First-principles data

- amorphous In-Ga-Zn oxide (In:Ga:Zn = 2:3:1), O atom (bonded to 2 In and 2 Ga; 2.96 Å from the defect) at an O vacancy holding two H (charge +2; as one H on metal and a hydroxyl; the missing O was bonded to 2 In, 1 Ga and 1 Zn; nearest metals Ga at 1.8 Å, In at 2.2 Å, Zn at 2.5 Å, In at 2.5 Å and In at 3.6 Å): r2SCAN (remark: not checked against measurements; a learned potential made the glass; without the cell's charged background, about 0.2 eV higher per unit of positive charge; with the core hole its sign may differ) initial-state O 1s binding-energy shift (relative to its element's mean in the defect-free film) 0.06 eV, initial-state O 1s binding-energy shift (relative to the same atom without the defect) 0.08 eV
- (La, Al) co-substituted perovskite SrTiO<sub>3</sub> (1 La on Sr sites and 1 Al on Ti sites per 4 formula units), lowest arrangement found, (110) film clamped to the lattice of SrRuO3, space group P1, pseudocubic axes a ≤ b, single domain at 0 K and fixed strain: LDA (remark: the same calculation in r2SCAN+rVV10 missed its lab check; functionals disagree on how polar it is; for one orientation of the dopants; the cell is polar, so this may be a frozen ferroelectric's response; omits the quantum motion that keeps real SrTiO3 non-polar) mean static permittivity 116, static permittivity normal to the film 124, static permittivity along a 97.0, static permittivity along b 190, static permittivity along c 61.8
- amorphous In-Ga-Zn-O (In:Ga:Zn = 5:1:3), O atom (neighbours Ga at 1.81 Å (which has 4 O), Zn at 1.92 Å (4 O), In at 2.11 Å (5 O); 2.8 Å from the defect) at an O vacancy (charge 0; the missing O was bonded to 2 In, 1 Ga and 1 Zn; nearest metals Ga at 1.8 Å, In at 2.1 Å, In at 2.1 Å, Zn at 2.5 Å and Ga at 3.5 Å): LAK on r2SCAN geometries (remark: such values missed their lab check; a learned potential made the glass) quadrupole coupling C_Q of ¹⁷O 4.01 MHz, field-gradient asymmetry η 0.24
- 4H-SiC(0001), with one H on each top Si atom, after adsorbing 24.4 O per nm², 0.98 nm² cell: r2SCAN+rVV10 (remark: a rebuilt layer, which a real surface needn't reach; on the hexagonally stacked one of this polytype's two terraces; this method missed its lab check on level shifts) shift of the vacuum level from the unmodified surface (against the potential deep in the slab) -0.41 eV
- isolated K atom on substrate-free single-layer h-BN with a 21.8° misorientation tilt boundary of pentagons and heptagons having homonuclear B-B bonds, adsorption site on approach from below: r2SCAN+rVV10 (remark: this method missed its lab check) height above the sheet's mid-plane -2.40 Å
- a-Al<sub>2</sub>O<sub>3</sub> with surface OH (rearranged structure) after OH → Cl exchange at 3.6 sites/nm², surface area of 1.11 nm² per cell: r2SCAN+rVV10 (remark: a rebuilt layer, which a real surface needn't reach; one patch of a glass that a learned potential made) shift of the vacuum level from the unmodified surface (against the potential deep in the slab) 2.35 eV
- a-InGaZnO<sub>4</sub> at a low density of 5.24 g/cm³, O atom (bonded to 1 In, 1 Ga and 2 Zn; 3.12 Å from the defect) at interstitial H (charge +1; as a hydroxyl; nearest metals Ga at 2.4 Å, Zn at 2.5 Å, Ga at 2.7 Å, Ga at 3.4 Å and Zn at 3.5 Å): r2SCAN (remark: not checked against measurements; a learned potential made the glass; without the cell's charged background, about 0.2 eV higher per unit of positive charge; with the core hole its sign may differ) initial-state O 1s binding-energy shift (relative to its element's mean in the defect-free film) 0.85 eV, initial-state O 1s binding-energy shift (relative to the same atom without the defect) 0.09 eV
- amorphous In-Ga-Zn-O (In:Ga:Zn = 10:1:1), In atom (neighbours O at 2.08, 2.13, 2.13 and 2.27 Å; H at 1.84 Å; nearest metal In at 3.31 Å; 1.84 Å from the defect) at an O vacancy holding one H (charge +1; as H on metal; the missing O was bonded to 4 In; nearest metals In at 2.1 Å, In at 2.2 Å, In at 2.3 Å, In at 2.6 Å and In at 3.5 Å): r2SCAN ΔSCF (remark: not checked against measurements; a learned potential made the glass; without the cell's charged background, about 0.2 eV higher per unit of positive charge) core-level In 3d binding-energy shift (relative to its element's mean in the defect-free film) 0.31 eV